Calculated properties

formula	space group	system	functional	remark	result	experimental value
beta-MgMoO4	C2/m	Ti substituting for Mg (site 2 of 2), 1 in 4	PBEsol	-	589 nm reflectivity 10.87 %; real refractive index (589 nm) 1.966; extinction coefficient at 589 nm 0.160; real refractive index (193 nm) 2.079; extinction coefficient at 193 nm 0.955	-
Y₈CoAu₂	C2/m	-	PBEsol	-	589 nm reflectivity 53.67 %; real refractive index (589 nm) 2.734; extinction coefficient at 589 nm 3.108; real refractive index (193 nm) 1.192; extinction coefficient at 193 nm 1.733	-
Ba₂LiAg₃In₂Ge₂	Pmm2	-	r2SCAN	-	589 nm reflectivity 56.68 %; real refractive index (589 nm) 1.559; extinction coefficient at 589 nm 2.802; real refractive index (193 nm) 1.027; extinction coefficient at 193 nm 1.680	-
Ba₂Sr₂SnS₅	Cm	-	TASK	doubtful	589 nm reflectivity 18.96 %; extinction coefficient at 589 nm 0.001	-
stannic sulfide	Pa3̄	-	r2SCAN	-	589 nm reflectivity 42.18 %; real refractive index (589 nm) 3.632; extinction coefficient at 589 nm 1.915; real refractive index (193 nm) 1.587; extinction coefficient at 193 nm 2.459	SnS2 (CdI2 type, P-3m1): refractive index 2.72 (single crystal, at 2100 nm, in the basal plane, 300 K, reflectivity)
Y3AlN	Pm-3m	-	LDA	-	589 nm reflectivity 59.30 %; real refractive index (589 nm) 4.138; extinction coefficient at 589 nm 3.778; real refractive index (193 nm) 1.295; extinction coefficient at 193 nm 1.715	-
MgV₃O₄F₄	Pm	neutral O monovacancy (v_O) (site 3 of 4), cell size N_atoms = 24	PBEsol	-	589 nm reflectivity 15.31 %; real refractive index (589 nm) 1.653; extinction coefficient at 589 nm 0.877; real refractive index (193 nm) 1.986; extinction coefficient at 193 nm 0.757	-
cubic gallium mononitride	-	-	DD-RSH-CAM	-	589 nm reflectivity 14.47 %; real refractive index (589 nm) 2.228; extinction coefficient at 589 nm 0.000; real refractive index (193 nm) 2.599; extinction coefficient at 193 nm 0.405	refractive index 2.3 (zinc blende, infrared)
ZnInAl₁₀	C2/m	-	MS0	-	589 nm reflectivity 91.34 %; real refractive index (589 nm) 1.188; extinction coefficient at 589 nm 7.078; real refractive index (193 nm) 0.116; extinction coefficient at 193 nm 2.204	-
Y₂LuAlN	P4/mmm	-	r2SCAN	-	589 nm reflectivity 54.64 %; real refractive index (589 nm) 3.535; extinction coefficient at 589 nm 3.257; real refractive index (193 nm) 1.200; extinction coefficient at 193 nm 1.744	-
ZnCd₃Se₄	Amm2	-	B1WC	doubtful: the k-mesh, or the interpolation on it, may be too coarse	589 nm reflectivity 20.79 %; real refractive index (589 nm) 2.622; extinction coefficient at 589 nm 0.349	-
WPd2Au2	Cm	-	r2SCAN	-	589 nm reflectivity 58.38 %; real refractive index (589 nm) 4.744; extinction coefficient at 589 nm 3.549; real refractive index (193 nm) 1.306; extinction coefficient at 193 nm 1.874	-
MgZrPdIn	F4̄3m	-	r2SCAN	-	589 nm reflectivity 43.17 %; real refractive index (589 nm) 2.519; extinction coefficient at 589 nm 2.312; real refractive index (193 nm) 1.403; extinction coefficient at 193 nm 2.295	-
SnSbSe₃	R3̄	-	EV93	-	589 nm reflectivity 39.36 %; real refractive index (589 nm) 3.960; extinction coefficient at 589 nm 1.234; real refractive index (193 nm) 1.477; extinction coefficient at 193 nm 2.009	-
Sc₃Pd₂PtSn₃	P6̄	-	r2SCAN	-	589 nm reflectivity 53.72 %; real refractive index (589 nm) 3.999; extinction coefficient at 589 nm 3.094; real refractive index (193 nm) 1.470; extinction coefficient at 193 nm 2.208	-
Ni₈Zn₅HgGe₂	Cmmm	-	r2SCAN	-	589 nm reflectivity 52.55 %; real refractive index (589 nm) 2.079; extinction coefficient at 589 nm 2.836; real refractive index (193 nm) 1.396; extinction coefficient at 193 nm 2.357	-
Mg2NbAs3	Cmc21	-	PBEsol	-	589 nm reflectivity 43.74 %; real refractive index (589 nm) 3.090; extinction coefficient at 589 nm 2.290; real refractive index (193 nm) 1.332; extinction coefficient at 193 nm 2.233	-
CaNi₂F₆	C2/m	-	DD-RSH-CAM	-	589 nm reflectivity 1.968 %; real refractive index (589 nm) 1.326; extinction coefficient at 589 nm 0.000; real refractive index (193 nm) 1.348; extinction coefficient at 193 nm 0.000	-
CdHg3S4	Pm-3m	-	r2SCAN	-	589 nm reflectivity 32.84 %; real refractive index (589 nm) 3.633; real refractive index (193 nm) 1.228; extinction coefficient at 193 nm 1.524	-
Al₅Ga₃Ge₄O₂₀	P1	-	HSE06	-	589 nm reflectivity 6.405 %; real refractive index (589 nm) 1.678; extinction coefficient at 589 nm 0.000; real refractive index (193 nm) 1.957; extinction coefficient at 193 nm 0.116	-
WMo₃	Fm3̄m	-	MS2	-	589 nm reflectivity 55.82 %; real refractive index (589 nm) 4.177; extinction coefficient at 589 nm 3.320; real refractive index (193 nm) 1.016; extinction coefficient at 193 nm 3.312	-
cadmium(II) selenide	P4₂/mnm	-	HSE06	doubtful: the k-mesh, or the interpolation on it, may be too coarse	589 nm reflectivity 20.19 %; real refractive index (589 nm) 2.589; extinction coefficient at 589 nm 0.309	CdSe (phase not stated): refractive index 2.45 (wavelength 1-8 um)
WReS₂Se₂	Cm	-	MS-B86bl	-	589 nm reflectivity 33.20 %; real refractive index (589 nm) 3.561; extinction coefficient at 589 nm 0.723; real refractive index (193 nm) 1.958; extinction coefficient at 193 nm 2.335	-
Nb₄SeS₁₁	Pm	-	r²SCAN+D3(BJ)	-	589 nm reflectivity 42.02 %; real refractive index (589 nm) 4.330; extinction coefficient at 589 nm 1.210; real refractive index (193 nm) 1.652; extinction coefficient at 193 nm 2.327	-
NbWV₂S₅Te₃	Pm	-	r²SCAN+D3(BJ)	-	589 nm reflectivity 40.13 %; real refractive index (589 nm) 3.777; extinction coefficient at 589 nm 1.554; real refractive index (193 nm) 1.521; extinction coefficient at 193 nm 1.821	-
BaSr₃IrS₆	R3̄c	-	r2SCAN	-	589 nm reflectivity 21.86 %; real refractive index (589 nm) 2.748; extinction coefficient at 589 nm 0.140; real refractive index (193 nm) 2.130; extinction coefficient at 193 nm 1.303	-
TaAg3	P4/mmm	-	r2SCAN	-	589 nm reflectivity 58.82 %; extinction coefficient at 589 nm 3.599; real refractive index (193 nm) 1.132	-
Cu2HgGeTe2S2	Fmm2	-	PBEsol	-	589 nm reflectivity 34.44 %; real refractive index (589 nm) 3.247; extinction coefficient at 589 nm 1.332; real refractive index (193 nm) 1.691; extinction coefficient at 193 nm 1.980	-
graphite (C)	P63/mmc	Co substituting for C (site 1 of 2), 3.57% Co	AK13	doubtful	589 nm reflectivity 25.78 %; real refractive index (589 nm) 2.396; extinction coefficient at 589 nm 1.175; real refractive index (193 nm) 0.678; extinction coefficient at 193 nm 0.958	-
Pt12GaPbAl2	I4/mmm	-	PBEsol	-	589 nm reflectivity 62.65 %; real refractive index (589 nm) 4.802; extinction coefficient at 589 nm 4.215; real refractive index (193 nm) 1.971; extinction coefficient at 193 nm 1.809	-
indium orthotantalate	I4₁md	neutral Ta on the In site (TaIn), cell size N_atoms = 24	SCAN	doubtful: the moment doesn't fit the electron count, so bands are partly filled on this k-mesh	589 nm reflectivity 9.746 %; real refractive index (589 nm) 1.904; extinction coefficient at 589 nm 0.070; real refractive index (193 nm) 1.962; extinction coefficient at 193 nm 1.479	-
ZrTeSe4	P2/m	Sc substituting for Zr, 1 in 4	rev-vdW-DF2	-	589 nm reflectivity 50.65 %; real refractive index (589 nm) 4.227; extinction coefficient at 589 nm 2.635; real refractive index (193 nm) 1.248; extinction coefficient at 193 nm 1.585	-